r2SCAN gives P_{N} in wurtzite AlN [P63mc] (q = +4) (remark: such values missed their lab check; metastable, as the same atoms form a lower defect; an unsure alignment) an initial-state N 1s binding-energy shift from the perfect crystal (one atom 2.2 Å from the defect's centre) of 3.42 eV, an initial-state N 1s binding-energy shift from the perfect crystal (one atom 2.4 Å from the defect's centre) of 3.73 eV, an initial-state N 1s binding-energy shift from the perfect crystal (one atom 3.0 Å from the defect's centre) of 1.49 eV, an initial-state N 1s binding-energy shift from the perfect crystal (mean over 2 atoms 3.1 Å from the defect's centre) of 1.54 eV, an initial-state N 1s binding-energy shift from the perfect crystal (one atom 3.3 Å from the defect's centre) of 1.87 eV and an initial-state N 1s binding-energy shift from the perfect crystal (one atom 3.4 Å from the defect's centre) of 1.73 eV.